A nickel dopant on a zinc site (NiZn) in zinc(II) selenide (Ni doping level: 25%) was studied in PBEsol+DMFT, where its largest long-lived d-shell local moment in the paramagnetic state equals 0.714 Bohr magnetons and its maximum equal-time d-shell moment equals 1.117 Bohr magnetons. Within r2SCAN+SOC, GaAl2B2N5 (Imm2) is found to have a calculated electronic band gap of 3.34 eV. The (001) facet of PdGa (P213) (7.3-Å-thick slab) was studied in r2SCAN+D3(BJ)-ATM, where its calculated electronic band gap equals 0.00 eV. Within r2SCAN, strontium orthosilicate (Fddd) is found to have a length of lattice vector a of 6.404 Å, a length of lattice vector b of 10.19 Å and a c of 12.96 Å. Within r2SCAN, RhIr3 (Fmmm) is found to have a bulk modulus of 356 GPa. Within r2SCAN, the (100) facet of Fr2HgF2Cl2 (I4/mmm) (7.4-Å-thick slab) is found to have an ionisation energy of 5.44 eV. Within PBEsol, a cadmium dopant on a zinc site (CdZn) in zinc(II) oxide (F-43m) (1 of 16 replaced) is found to have a substitutional energy of 1.08 eV. Within PBEsol, a phosphorus dopant on a nitrogen site (PN) (site 7 of 8) in YScN2 (Pmm2) (1 of 16 replaced) is found to have a calculated highest occupied to lowest unoccupied eigenvalue gap of 0.069 eV. The (10-10) surface of Au5Sn (R32) (8.8 Å film) was studied in optPBE-vdW, where its work function Φ equals 4.95 eV. La3Rh2In2Ga (Amm2) was studied in HSE06, where its N(E) within ~0.4 eV of EF equals 0.587 states/eV per atom, its Voigt–Reuss–Hill shear modulus equals 23.19 GPa, its E_Hill equals 61.72 GPa, its highest Gamma-point phonon wavenumber of the calculated cell equals 165.9 1/cm, its alloy formation enthalpy from the P-62m parent compounds La3Rh2In3 and La3Rh2Ga3 equals -3.034 meV/atom and its Poisson's ratio from the Hill-averaged bulk and shear moduli equals 0.331. Within PBEsol, Ca2Au6Sb (P-3m1) is found to have a N(E) within ~0.2 eV of EF of 0.299 states/eV per atom, a Voigt–Reuss–Hill shear modulus of 15.50 GPa, an E_Hill of 44.05 GPa, a C11 of 110.6 GPa, a C12 of 76.39 GPa and a C13 of 84.39 GPa. Within r2SCAN, CoHfF6 (Fm-3m) is found to have a length of lattice vector a of 8.028 Å.